| formula | symmetry | theory | result |
|---|---|---|---|
| monoclinic Y2Sc2ZrP3 | P21/m | r²SCAN+rVV10 | atomic volume 21 Å³ per atom |
| tetragonal V2Fe4BeSi | P4/mmm | DFT-r2SCAN | net magnetization 0.0 μ_B/atom |